compound; symmetry; system; method; remark; work function Φ [eV]
Mn3Ir(111) surface; Pm-3m; slab thickness = 8.2 Å; PBEsol+SOC; doubtful; 5.1